DFT results

AuAl2 (Fm-3m), fluorite-type structure, in shear on (001) along [110], other stresses relaxed | r2SCAN (remark: past the first instability in r2SCAN) | ε⊥ (normal to the slip plane) at shear strain γ = 28% -3.4 %
BN (P63mc), wurtzite structure, in shear on (0001) along [2-1-10], other stresses relaxed | r2SCAN | ε⊥ (normal to the slip plane) at shear strain γ = 21% 1.1 % | ε⊥ (normal to the slip plane) at shear strain γ = 24.5% 1.5 % | ε⊥ (normal to the slip plane) at shear strain γ = 28% 2.4 % | ε⊥ (normal to the slip plane) at shear strain γ = 28.4% 2.7 %